Simulation summary

crystal, space group, case, functional, remark, result
BN, F-43m, "vacancy of B next to a vacancy of N, charge +2, spin 1, about C3v symmetry, nucleus: B with 4 N at 1.52 to 1.58 Å, 1.52 Å from the atom with the most spin, mean of 6 alike", HSE06, in a test radical the isotropic part was over 25% off the all-electron value, boron-11 hyperfine tensor eigenvalue closest to zero -4.45 MHz; intermediate-magnitude principal value of the ¹¹B hyperfine tensor -8.54 MHz; largest-magnitude principal value of the ¹¹B hyperfine tensor -9.32 MHz; core-polarization contribution to the ¹¹B isotropic hyperfine coupling constant 0.56 MHz
"Cu (111), bare", -, "reaction Mo(NtBu)2(NMe2)2 → Mo(NtBu)(NMe2)2* + NtBu* (Mo(NtBu)2(NMe2)2 = bis(tert-butylimido)bis(dimethylamido)molybdenum), A = 1.48 nm² per cell", RPBE//r2SCAN+rVV10, not checked against measurements, reaction energy from the separated reactants to the adsorbed products 1.79 eV
intermediate in the aqueous cleavage of the Sn-O bond of Sn(CH3)(OH)2-OSn(OH)2CH3 (a cluster model of a tin-oxo resist) by HBr, -, "3 further explicit waters, etchant at 1 mol/L, its parts already together, a path on which the metal first binds the new group; at this point: with the bond whole and a new group other than water on the metal", ωB97M-V/SMD//B3LYP-D4, -, Wiberg bond index of the Sn–O bond to the leaving group 0.38; partial charge on the central Sn from IAO population analysis 1.71 e; leaving-oxygen IAO charge -0.87 e; Wiberg bond index of the newly formed Sn–Br bond 0.58
outward diffusion of O at the Ru(10-10) surface, -, "1.4 O atoms/nm², from its most stable site up to 2.15 Å deep to that on the surface", RPBE on rescaled rev-vdW-DF2 geometries, -, overall barrier height excluding zero-point energy 0.05 eV
gas-phase dissociative electron attachment e⁻ + SiMe2(NEt2) → SiMe(NEt2) + CH3⁻, -, -, B2GP-PLYP-D3(BJ)//ωB97X-D3(BJ), not checked against measurements, "E_th (thermochemical, 0 K) 2.06 eV"
aqueous HO2⁻ etch step that breaks the Ta-O bond of the Ta2O5 model cluster TaO(OH)2-OTaO(OH)2 but not the etchant's O-O bond, -, "pathway with the entering group first bound to the metal, at 1 M etchant with 3 more explicit waters", ωB97M-V/C-PCM//B3LYP-D4, "this method missed its lab check; the change with temperature is unreliable; rough, as its top isn't a saddle; the metal has fewer neighbors than in many solids, so may react far more easily than its film; the metal may hold too few waters; ωB97M-V's barriers on metals are below measured ones; forms with a further bridge, which can be much lower, were left out", log10 of the Eyring rate constant per bond (s⁻¹) at 80 °C and 1 M etchant 2.4
dissociative electron attachment to gas-phase WOCl4(AsH3) yielding WCl4(AsH3)⁻ + O, -, -, B2GP-PLYP-D3(BJ)//ωB97X-D3(BJ), not checked against measurements, "E_th (thermochemical, 0 K) 4.05 eV"
oxygen vacancy point defect in non-crystalline InGaZnO4, -, "number of atoms: 168, sample index: 2", HSE06, a learned potential made the glass; not checked against measurements; the RPA puts such levels lower in energy, E_C − ε(+2/0) with each charge state at its lowest-energy site -0.25 eV
Al(CH3)3Cl* → Al(CH3)3* + Cl* on Rh(211), -, -, harmonic transition-state theory on optB88-vdW//rev-vdW-DF2, the same calculation in rev-vdW-DF2 missed its lab check on barriers; the saddle is mainly another motion than the bond's breaking; further bonds break past the saddle, "common logarithm of the rate constant of the back reaction in s⁻¹ per site, at 300 °C and unit coverages 2.4"
Dy2O3, "Ia-3, #206", Ta interstitial (Ta_i), DD-RSH-CAM, "a lower state may be missing; spin-orbit coupling matters here, and is left out; less sure for a partly filled d or f shell; a charge may not be stable; the host's gap may be too wide; this method missed its lab check", transition level (+3/+4) above E_v 3.85 eV; transition level (+3/+4) below E_c 2.89 eV; triple donor level (+2/+3) above E_v 4.06 eV; triple donor level (+2/+3) below E_c 2.68 eV
P6_3mc GaN with a substitutional Ge_N concentration of 6.1×10²⁰ cm⁻³ (1.39% of N sites), -, "neutral dopants in a periodic supercell, undoped r2SCAN lattice parameters, without SOC", LAK on r2SCAN geometries, not checked against measurements, calculated mean energy of the lowest minority-spin Ge p level in the gap (above the valence band edge) 0.88 eV; calculated bottom of the lowest minority-spin Ge p level in the gap (above the valence band edge) 0.85 eV; calculated top of the lowest minority-spin Ge p level in the gap (above the valence band edge) 0.90 eV; filling of the lowest minority-spin Ge p level in the gap 100 %; share on Ge of the lowest minority-spin Ge p level in the gap 29 %
the gas-phase dissociative electron attachment e⁻ + Co(CO)(NO)(N2) → Co(CO)(N2) + NO⁻, -, -, ωB97M-V//ωB97X-D3(BJ), not checked against measurements; the double hybrid and the other functionals disagree; spin-contaminated, "E_th (thermochemical, 0 K) 1.34 eV"
FeSi-type RuSi, "P213, #198", "Br on the Si site (BrSi), best-case growth conditions for incorporation, μ_Br = -1.08 eV and μ_Si = -1.32 eV with the elemental standard states as zero", r2SCAN with HSE06 band edges, an unsure finite-size correction; not checked against measurements, formation energy in the +1 charge state with the Fermi level at the valence band maximum 4.69 eV; formation energy in the 0 charge state with the Fermi level at the valence band maximum 5.34 eV; formation energy for E_F in the middle of the band gap 5.06 eV
amorphous Ta2O5 film surface with an areal OH density of 4.7/nm², -, "bis(ethylcyclopentadienyl)ruthenium adsorbed on a full inhibitor layer of ethanol (bound by EtOH + OH* → C2H5O* + H2O; 4.7 per nm²), in-plane cell area 1.27 nm², pressure of the gas 10 Pa", transition-state theory on HSE06-D3(BJ)//r2SCAN+rVV10, not checked against measurements; one patch of a glass that a learned potential made; the slab has a lower form; with estimated vibrations, "lg θ_eq for molecular adsorption at 250 °C, with no reactions considered -8.5"
SiHF2* → SiF2* + H* on Ir(111), -, -, harmonic transition-state theory on r2SCAN+rVV10//rev-vdW-DF2, the same calculation in rev-vdW-DF2 missed its lab check on barriers; the saddle is mainly another motion than the bond's breaking, "base-10 logarithm of the forward reaction rate constant in s⁻¹ at 200 °C 11.8; base-10 logarithm of the forward reaction rate constant in s⁻¹ at 300 °C 11.8; base-10 logarithm of the forward reaction rate constant in s⁻¹ at 400 °C 11.9; common logarithm of the rate constant of the back reaction in s⁻¹ per site, at 300 °C and unit coverages 1.6"
CH2F2 on α-cristobalite SiO2(101) with 2.4 trimethylsiloxy and 2.4 OH groups per nm², -, 0.61 intact molecules per nm², r2SCAN+rVV10, not checked against measurements; one of several forms of this termination, "energy of adsorption, negative when adsorption is favorable -0.46 eV"